Calculated properties

Crystal & Space group & System & Method & Remark & Result \\
\hline
SrCuScSe2S & Cmcm & Zr on Sc's site & r²SCAN with HSE06 band edges & further charges may be stable & number of singly occupied orbitals in the +1 charge state 0.00; number of singly occupied orbitals in the 0 charge state 1 \\
tetragonal AlCd$_2$AgS$_4$ & I-42m & iron at the aluminum position & hybrid DFT (HSE06) & further charges may be stable & charge-state transition level (0/1-) referenced to the VBM 1.54 eV; charge-state transition level (0/1-) under the CBM 0.93 eV \\
Ba2YTaO6 & I4/m & K on Ba's site & r²SCAN with HSE06 band edges & - & charge-state transition level (0/1-) referenced to the VBM 0.71 eV; charge-state transition level (0/1-) under the CBM 4.36 eV \\
monoclinic Ti$_6$CO$_3$N$_2$ & C2/m & (20-1) surface, top layer half a layer of O, then 3 Ti & DFT (r2SCAN) & - & E$_{vac}$ − E$_F$ 4.8 eV \\
orthorhombic BiAgLa$_2$S$_5$ & Pnma & (001) surface, top layer Ag, then S, from the bulk band edges & DFT (r2SCAN) & - & electron affinity χ 3.7 eV \\
triclinic C$_{16}$H$_{16}$O$_5$S & P-1 & fluorine at the oxygen position, on the 2i (0.1, 0.23, 0.45) site & r²SCAN+rVV10 with HSE06 band edges & further charges may be stable & zero-phonon line for electron capture in charge state +1 2.70 eV; d$_{FC}$ (electron capture, initial charge state +1) 0.33 eV; average phonon energy ⟨ħω⟩ for electron trapping at a defect of charge +1 119 meV; classical activation energy for non-radiative electron capture by a centre of charge +1 4.24 eV; emission maximum assuming radiative electron capture by a center of charge +1 2.37 eV; emission bandwidth at 300 K for electron capture by a center of charge +1 0.47 eV \\
monoclinic MoScSr$_4$O$_8$ & P2/m & (001) surface, top layer 2 O, then 2 Sr, from the bulk band edges & hybrid DFT (HSE06) & - & ionisation energy 3.0 eV \\
C15 Ni$_2$Hf & Fd-3m & (111) surface, top layer half a layer of Hf, then 3 Ni & DFT (r2SCAN) & - & E$_{vac}$ − E$_F$ 3.5 eV \\